Computed values

| formula | symmetry | system | functional | remark | result |
|---|---|---|---|---|---|
| wurtzite AlN | P63mc | Nb on Al's site | DD-RSH-CAM | less sure for a partly filled d or f shell; a charge may not be stable | transition level above valence band (-1/-2) 6.21 eV; transition level below conduction band (-1/-2) 0.18 eV |
| c-In2O3 | - | pair made of H at an interstitial site and F at an interstitial site, charge 0, atom: F with 3 In at 2.14 to 2.43 Å and 5 O at 2.45 to 2.72 Å, part of the defect | HSE06 ΔSCF on r2SCAN geometries | such values missed their lab check, which had only other elements | core-level F 1s binding-energy shift (relative to F on O's site at charge +1) -1.65 eV |